Computed values

formula; space group; system; functional; remark; result
amorphous InGaZnO4 (cooled at 270 K/ps); -; "Ga atom (bonded to 4 O; 3.50 Å from the defect) at an O vacancy (charge +2; the missing O was bonded to 3 In; nearest metals In at 2.3 Å, In at 2.5 Å, In at 2.7 Å, In at 3.2 Å and Ga at 3.5 Å)"; HSE06 on r²SCAN geometries; "such values missed their lab check; a learned potential made the glass"; ⁷¹Ga quadrupolar coupling constant C_Q 20.6 MHz
intermediate in the aqueous cleavage of the Mo-O bond of MoO2(OH)-OMoO2OH (a cluster model of MoO3) by HF2⁻ with NH4⁺; -; "3 further explicit waters, etchant at 1 mol/L, its parts already together, a path on which the metal first binds the new group; at this point: with the bond whole and a new group other than water on the metal"; ωB97M-V/SMD//B3LYP-D4; -; "Wiberg index of the scissile Mo–O bond to the leaving group 0.69; central Mo atomic charge (IAO) 1.95 e; IAO-derived partial atomic charge on the O being displaced -0.83 e; Wiberg index of the Mo–F bond just formed 0.40"
SiOCH, modeled as methylated amorphous SiO₂ with 2.8 Si-CH₃ and 1.4 OH per nm²; -; "reaction BuCHCH2 → C6H12(CH3)* (in which the surface's Si-C bond parts, with what it took from the surface in brackets; BuCHCH2 = 1-hexene), surface cell area 1.45 nm², p = 10 Pa"; transition-state theory on HSE06-D3(BJ)//r²SCAN+rVV10; "r2SCAN+rVV10 missed its lab check on sticking probabilities; one patch of a glass that a learned potential made; the slab may have a lower form; with estimated vibrations"; "log10 of the site-normalised net rate (s⁻¹) at 150 °C, parallel reactions not considered -37.0; log10 of the site-normalised net rate (s⁻¹) at 250 °C, parallel reactions not considered -30.2; log10 of the site-normalised net rate (s⁻¹) at 350 °C, parallel reactions not considered -25.5; log10 of the site-normalised net rate (s⁻¹) at 450 °C, parallel reactions not considered -22.2"
gaseous Fe(allyl); -; name: (allyl)iron; PBE0-D3(BJ)//ωB97X-D3(BJ); not checked against measurements; first VDE of the corresponding monoanion 0.91 eV
bare Cu(111) versus amorphous SiO2 with 4.1 OH per nm²; -; "initial uptake of methoxo(methyl)bis(methylcyclopentadienyl)hafnium after the inhibitor bis(dimethylamino)dimethylsilane (100 Pa; a full layer wherever it stays), precursor at 10 Pa"; transition-state theory on optB88-vdW//r²SCAN+rVV10 (no better than guessing on published processes); "r2SCAN+rVV10 missed its lab check on sticking probabilities; first steps on ideal surfaces, not a film's selectivity; one patch of a glass that a learned potential made; the limits are for a further step that takes 1 s or no time; the reference surface relaxed to a lower form; the slab has a lower form; this approach missed its lab check on selectivity; uptake on Cu(111) may be too high; uptake on SiO2 may be too high"; "log10 uptake-rate ratio, Cu(111) over SiO₂, at 150 °C (lower bound) -0.2; log10 uptake-rate ratio, Cu(111) over SiO₂, at 250 °C (lower bound) -0.4; log10 uptake-rate ratio, Cu(111) over SiO₂, at 350 °C (lower bound) -0.5; maximum log10 ratio of uptake rates, Cu(111) over SiO₂, at 150 °C (upper bound) 8.0; maximum log10 ratio of uptake rates, Cu(111) over SiO₂, at 250 °C (upper bound) 6.2; maximum log10 ratio of uptake rates, Cu(111) over SiO₂, at 350 °C (upper bound) 5.0"
hydroxylated monoclinic HfO₂(1̄11) with terminal and bridging OH densities of 2.3 and 2.3 nm⁻² respectively; -; band of the O-H stretch of OH bonded to two Hf (one mode per cell) at the reacting site after the step OH* + EtSH → SEt* + H2O, cell area 1.3 nm²; DFT-PBEsol; the product may have lower forms; average interatomic distance in the bonds that stretch 0.974 Å
a-Si:H supercell of composition H₁₂Si₁₀₈ (hydrogen atomic fraction 10%); -; reaction Si-Si + HF → Si-F + H-Si of one molecule with one Si-Si bond, local geometry of one bond chosen for a low-lying saddle point: length 2.45 Å, target Si attached to 4 Si, departing Si attached to 4 Si at 102°, 114° and 118° relative to the bond; r²SCAN+rVV10; "not checked against measurements; a learned potential made the glass; some cells of the glass have a lower form"; energy of the pre-reaction complex relative to the gas-phase molecule and the bare glass -0.24 eV
YMgCu4; F-43m; -; r²SCAN + SOC; not checked against measurements; "G/A (ballistic) across (001) 0.528 ×10¹⁵ S/m²; G/A (ballistic) across (110) 0.585 ×10¹⁵ S/m²; G/A (ballistic) across (111) 0.585 ×10¹⁵ S/m²; direction-averaged specific Sharvin conductance 0.569 ×10¹⁵ S/m²"
gaseous BF3(NH3); -; name: amminetrifluoroboron; ωB97X-D3(BJ); -; "zero-point energy 1.431 eV; smallest harmonic wavenumber 135 cm⁻¹; highest vibrational frequency in the harmonic approximation 3608 cm⁻¹"
bare platinum(111); -; "reaction [C4H9S]* + Hf(NMe2)4 → NMe2* + [C4H9S]Hf(NMe2)3 (Hf(NMe2)4 = tetrakis(dimethylamido)hafnium) at a full inhibitor layer of butanethiol (bound by BuSH → C4H9S* + ½ H2; 5.4 per nm²), surface cell area 1.67 nm², p = 10 Pa"; transition-state theory on rev-vdW-DF2//r²SCAN+rVV10; "not checked against measurements; a surface atom is drawn up, over an unknown barrier; an inhibitor lifts off the surface, over an unknown barrier; from a constrained structure, not a true saddle; the final products' energy is unknown; with estimated vibrations"; "log10 of the site-normalised net rate (s⁻¹) at 150 °C, parallel reactions not considered -44.6; log10 of the site-normalised net rate (s⁻¹) at 250 °C, parallel reactions not considered -37.3; log10 of the site-normalised net rate (s⁻¹) at 350 °C, parallel reactions not considered -32.2"
gas-phase reaction Hf(CH3O)(MeCp)2(CH3) + cyclo[NHSiH2NHSiH2] → Hf(NHSiH2NHSiH2OCH3)(MeCp)2(CH3); -; "second reactant: a molecular model of a silazane ring of two Si; surface modeled: silicon nitride"; ωB97X-D3(BJ); a structure keeps a stray imaginary mode; "length of the reacting Si–N bond in the second reactant 1.73 Å; Mayer bond index for the Si-N bond that reacts in the second reactant 1.05; q_Hirshfeld(Si) at the reaction site in reactant 2 0.42 e"
NH₂ adsorbed on H-terminated Si(111), with one H on each top Si atom; -; coverage 0.87 per nm², reacted: NH3 (with H from the surface, on Si); r²SCAN+rVV10; "not checked against measurements; electrons probably enter the slab's conduction band, so it's sensitive to the cell and method; other products may be lower"; reactive chemisorption energy, gas-phase reference (negative = exothermic) -1.73 eV
amorphous Ga₂O₃ (a-Ga₂O₃); -; "Ga atom (neighbours O at 1.85, 1.85, 1.88 and 1.90 Å; nearest metal Ga at 2.95 Å; 4.99 Å from the defect) at an O vacancy (charge +1; the missing O was bonded to 3 Ga; nearest metals Ga at 1.7 Å, Ga at 2.1 Å, Ga at 2.4 Å, Ga at 3.2 Å and Ga at 3.4 Å)"; HSE06 on r²SCAN geometries; "not checked against measurements; a learned potential made the glass; this method's Ga and In couplings were 30 to 70% too small in two measured radicals; the isotropic part lacks core polarization; this form is never the stable one in HSE06"; "isotropic average Tr(A)/3 of the ⁶⁹Ga hyperfine tensor 102 MHz; smallest-magnitude principal value of the ⁶⁹Ga hyperfine tensor 99.0 MHz; ⁶⁹Ga hyperfine coupling Ayy (intermediate-magnitude principal value) 99.0 MHz; gallium-69 principal hyperfine parameter A of largest magnitude 107 MHz"
CHCHO* → C₂H₂* + O* on Ir(211); -; -; rev-vdW-DF2; not checked against measurements; reaction energy with each species adsorbed separately -0.66 eV
perovskite CaTiO3 with 7 Zr for Ti in 8 formula units; -; one quasi-random cell, stress-free, space group P-1; DFT-PBEsol; not checked against measurements; "lowest Γ-point optical phonon frequency (40-atom cell, no LO-TO splitting) 50 cm⁻¹; max. optical phonon freq. at Γ (40-atom cell, no NAC) 769 cm⁻¹"
near-interfacial V_O defect with one N atom added, a-Al₂O₃ on a-SiO₂; -; 1.2 Å into the a-Al₂O₃ from interface 1; DFT (r2SCAN); "one site in one model; the glass itself may hold the carrier; includes a wider rearrangement of the stack; the same calculation in HSE06 missed its lab check"; "trap energy ET − EV for the +2/+1 transition, with respect to the a-Al₂O₃ valence band 0.79 eV; trap energy ET − EV for the +1/0 transition, with respect to the a-Al₂O₃ valence band 0.83 eV"
amorphous mixed oxide of indium, gallium and zinc in the atomic proportions 2:2:1; -; O atom (bonded to 1 In, 1 Ga and 1 Zn at 1.81 to 2.10 Å), defect-free, melt-quenched sample 2; DFT (r2SCAN); "such values missed their lab check; a learned potential made the glass; the sign means little, as η is near 1"; "C_Q(¹⁷O) -5.14 MHz; electric-field-gradient (EFG) asymmetry η 0.96"
an isolated pair of neutral Ne and Ca atoms; -; lowest electronic state found, relative to the separate atoms; scalar-relativistic LDA; not checked against measurements; "energy relative to the separated atoms at R = 1.5 Å 5.938 eV; energy relative to the separated atoms at R = 1.6 Å 3.745 eV; energy relative to the separated atoms at R = 1.8 Å 1.479 eV; energy relative to the separated atoms at R = 2 Å 0.615 eV; energy relative to the separated atoms at R = 2.2 Å 0.293 eV; energy relative to the separated atoms at R = 2.4 Å 0.162 eV"
(212) twin boundary in rutile SnO2; -; -; hybrid DFT (HSE06); not checked against measurements; separation work 2.30 J/m^2
gas-phase dissociative ionization e⁻ + InMe2(nBu) → InMe(nBu) + CH3⁺ + 2 e⁻; -; -; B2GP-PLYP-D3(BJ)//ωB97X-D3(BJ); not checked against measurements; 0 K thermochemical limit for the reaction 12.42 eV
platinum dialuminide; Fm-3m; interstitial Cl atom (Cl(i)), alternative low-energy site, Cl kicks out a host Al atom and occupies its site, coordinated by 4 Pt and 4 Al, 0.41 Å from the nearest ideal Al position, with host Al displaced off-lattice; r²SCAN+rVV10 on rescaled r²SCAN geometries; "not checked against measurements; a lower, broken-up form of the interstitial isn't counted"; ZPE-uncorrected site energy measured from the r2SCAN-preferred chlorine site (coordination of 3 Pt and 4 Al, host aluminum displaced off the lattice sites) 0.03 eV
Al(CH₃)I₂(ads) → Al(CH₃)I(ads) + I(ads) on Al-terminated θ-phase CuAl₂(001); -; -; RPBE//rev-vdW-DF2; this method puts whole depositions too far uphill; reaction energy with each species adsorbed separately 0.06 eV
the aqueous oxidation of the Ge-Si bond of Ge(SiH3)(OH)2-SiH3 (a cluster model of SiGe) by HO2⁻; -; 2 further explicit waters, etchant at 1 mol/L, multistep oxidation; ωB97M-V/SMD//B3LYP-D4; "this method missed its lab check; another path, with a much lower barrier, may be taken instead; ωB97M-V's barriers for Ge and SiGe are far above those from measured etch rates"; "effective activation Gibbs energy at 25 °C (maximum rise above the lowest preceding minimum, reactants included) 44.3 kJ mol⁻¹; decadic logarithm of the Eyring–Polanyi rate per bond in s⁻¹ at 25 °C with etchant at 1 mol dm⁻³ 5.0"
gaseous NiPr; -; name: isopropylnitrene; binary-encounter-Bethe (BEB) theory on Hartree-Fock orbitals with an ωB97M-V threshold; not checked against measurements; "electron-impact TICS at 12 eV 0.186 Å²; electron-impact TICS at 15 eV 0.734 Å²; electron-impact TICS at 20 eV 2.66 Å²; electron-impact TICS at 30 eV 5.80 Å²; electron-impact TICS at 50 eV 8.64 Å²; electron-impact TICS at 70 eV 9.36 Å²"